Computed values

| crystal | space group | system | functional | remark | result |
|---|---|---|---|---|---|
| amorphous Ga2O3 | - | O atom (bonded to 3 Ga; 2.42 Å from the defect) at an O vacancy (charge +2; the missing O was bonded to 3 Ga; nearest metals Ga at 2.1 Å, Ga at 2.1 Å, Ga at 2.2 Å, Ga at 3.1 Å and Ga at 3.1 Å) | LAK on r2SCAN geometries | such values missed their lab check; a learned potential made the glass; the sign means little, as η is near 1 | C_Q (e²qQ/h) of ¹⁷O 4.80 MHz |
| cubic HfN | Fm-3m, cubic | Hf vacancy at the cation-centered (111) coherent twin boundary | RPBE on r2SCAN geometries | not checked against measurements; the reference site may not be converged | segregation energy at the site closest to the fault plane (negative = bound) 1.066 eV; minimum segregation energy among sites near the fault, negative if attractive 0.258 eV |
| the aqueous conversion of [Au(C3H2O4)(OH)(H2O)] (square planar, singlet, ligand bound by 2 carboxyl O) to [Au(C3H3O4)(OH)2] (square planar, singlet, ligand bound by 2 carboxyl O, protonated at carboxyl O) | - | balanced by liquid water; ligand, in any protonation state: malonate | r2SCAN-D4/SMD//B3LYP-D4 with no outer waters | not checked against measurements | standard Gibbs energy difference (products − reactants) at 25 °C 16.3 kJ/mol |
| amorphous In-Zn oxide (In:Zn = 1:3) | - | O atom (neighbours Zn at 1.92 Å (which has 4 O), Zn at 1.95 Å (3 O), Zn at 1.98 Å (4 O), Zn at 2.05 Å (4 O); 2.71 Å from the defect) at an O vacancy (charge 0; the missing O was bonded to 1 In and 3 Zn; nearest metals Zn at 1.5 Å, Zn at 1.5 Å, In at 2.1 Å, Zn at 2.5 Å and Zn at 3.0 Å) | r2SCAN with a full core hole | such values missed their lab check; a learned potential made the glass; it may ionize in a larger cell | oxygen K-edge absorption threshold shift ΔE relative to the same atom in the absence of the defect -0.64 eV; O K-edge XANES centroid shift (same atom, with defect minus without) -0.23 eV |